First-principles data

We ran TPSS on L12 FePt3 (space group Pm-3m) (remark: not the ground state) and found that its net moment is 1.1 μB per atom. Experimentally, FePt3 (disordered fcc, Fm-3m) has a saturation moment per atom of 1 μB (disordered by cold working, low temperature).